Simulation summary

Compound & Symmetry & Method & E_form [eV per atom] \\
\hline
Be1 Cd3 S2 Te2 & Fmm2, no. 42 & r2SCAN meta-GGA & -0.67 \\
NbVPt8 & Cmmm & PET-OMat-S (machine-learned potential) & -0.34 \\